When MgTi3Pt4 (#166) is calculated with DFT-r2SCAN, the density of states within about 0.2 eV of the Fermi level is 0.705 states/eV per atom. When Ag3Hg (#221) is calculated with WC, the density of states within about 0.2 eV of the Fermi level is 0.265 states/eV per atom and the mean Fermi velocity is 12.28 10⁵ m/s. We ran DFT-PBEsol on Ti4InPbN2 (#187) and found that its density of states within about 0.2 eV of the Fermi level is 0.624 states/eV per atom. We ran DFT-PBEsol on PuCo2 (#227) (remark: doubtful) and found that its density of states within about 0.2 eV of the Fermi level is 2.341 states/eV per atom, its spin polarisation near the Fermi level is 71.80 % and its largest spin moment on one atom is 4.776 μB. When GdC2 (C2/c) is calculated with DFT-HSE06, the density of states within about 0.2 eV of the Fermi level is 0.227 states/eV per atom, the spin polarisation near the Fermi level is -2.13 % and the largest spin moment on one atom is 6.982 μB. We ran DFT-PBEsol on Cu3BiSe4 (#12) and found that its density of states within about 0.2 eV of the Fermi level is 0.407 states/eV per atom. We ran DFT (LDA) on Ti3MoRu3Co (#99) (+3% isotropic strain within the (100) plane) and found that its density of states within about 0.2 eV of the Fermi level is 0.728 states/eV per atom, its spin polarisation near the Fermi level is -14.23 % and its largest spin moment on one atom is 0.925 μB. We ran DFT-r2SCAN on Nb2TiZr2N5 (#160) (using the Cr2TiZr2N5 cell parameters) and found that its density of states within about 0.2 eV of the Fermi level is 0.342 states/eV per atom. When NpAsTe (#129) (uniaxial strain ε = +2% along [001]) is calculated with DFT-HSE06, the density of states within about 0.2 eV of the Fermi level is 0.661 states/eV per atom, the spin polarisation near the Fermi level is 79.29 % and the largest spin moment on one atom is 3.348 μB. We ran LDA+SOC on SnPt2SSe5 (P3m1) (+1% biaxial strain in the (0001) plane) and found that its density of states within about 0.2 eV of the Fermi level is 0.158 states/eV per atom. When FeCo4Pd (#191) is calculated with DFT-PBEsol, the density of states within about 0.2 eV of the Fermi level is 0.819 states/eV per atom, the spin polarisation near the Fermi level is -66.15 %, the largest spin moment on one atom is 2.660 μB, the magnetocrystalline anisotropy per volume (positive for an easy axis) is -2.069 MJ/m³, the orbital moment of the most magnetic element is 0.054 μB and the shear modulus (Hill average) is 81.86 GPa. We ran r2SCAN+SOC on Pd2AgSn (P4/mmm) and found that its density of states within about 0.2 eV of the Fermi level is 0.580 states/eV per atom. We ran r2SCAN+rVV10 on Ca2Mo2NO5 (#123) and found that its density of states within about 0.2 eV of the Fermi level is 0.228 states/eV per atom. We ran DFT-PBEsol on CrAu3 (Pm-3m) (+2% biaxial strain in the (001) plane) and found that its density of states within about 0.2 eV of the Fermi level is 0.460 states/eV per atom, its mean Fermi velocity is 5.042 10⁵ m/s, its spin polarisation near the Fermi level is 2.72 %, its largest spin moment on one atom is 3.686 μB, its magnetocrystalline anisotropy (positive for an easy axis) is -0.080 meV/atom and its magnetocrystalline anisotropy per volume (positive for an easy axis) is -0.774 MJ/m³. We ran TASK on NpCo2Ge2 (#139) and found that its density of states within about 0.2 eV of the Fermi level is 0.968 states/eV per atom, its spin polarisation near the Fermi level is 51.91 % and its largest spin moment on one atom is 3.970 μB. We ran DFT-PBEsol on TiRh4Al5 (#123) (-2.25% biaxial strain in (001), no Poisson relaxation) and found that its density of states within about 0.2 eV of the Fermi level is 0.321 states/eV per atom, its energy relative to the unstrained cell is 20.19 meV/atom and its mean in-plane stress, positive in tension is -10.71 GPa. We ran DFT-PBEsol on Sr2Pd3CuBi4 (#115) (uniaxial strain ε = -1.6% along [100]) and found that its density of states within about 0.2 eV of the Fermi level is 0.446 states/eV per atom and its uniaxial stress, positive in tension is -0.499 GPa. When Ca2Al3Ga5 (#38) (+3% isotropic strain within the (010) plane) is calculated with DFT-PBEsol, the density of states within about 0.2 eV of the Fermi level is 0.236 states/eV per atom and the mean in-plane stress, positive in tension is 3.201 GPa. When BaAuGa2 (Cmcm) is calculated with HSE12s, the density of states within about 0.2 eV of the Fermi level is 0.426 states/eV per atom. We ran DFT-HSE06 on Mn4N (#221) (uniaxial strain ε = -0.8% along [111]) and found that its density of states within about 0.2 eV of the Fermi level is 0.516 states/eV per atom, its spin polarisation near the Fermi level is -82.15 % and its largest spin moment on one atom is 4.181 μB. In experiments on unstrained Mn4N (perovskite type, Pm-3m), the ordered moment is 0.9 μB (for Mn, Mn(f) site, antiparallel to Mn(e)). When TiV6Mn2 (C2/m) is calculated with rVV10, the density of states within about 0.2 eV of the Fermi level is 1.016 states/eV per atom. We ran PBEsol+SOC on CrPd3 (#139) and found that its density of states within about 0.2 eV of the Fermi level is 1.320 states/eV per atom, its largest spin moment on one atom is 2.729 μB and its largest orbital moment on one atom, in size is 0.033 μB. We ran DFT-PBEsol on NbW2Ge2Si4 (#42) and found that its density of states within about 0.2 eV of the Fermi level is 0.284 states/eV per atom, its shear modulus (Hill average) is 160.0 GPa, its Young's modulus (Hill average) is 380.1 GPa, its Poisson's ratio (Hill average) is 0.187, its longitudinal speed of sound in a polycrystal is 6.679 km/s and its transverse speed of sound in a polycrystal is 4.143 km/s. When Zn2GePbAs4 (#121) is calculated with DFT-r2SCAN, the density of states within about 0.2 eV of the Fermi level is 0.059 states/eV per atom.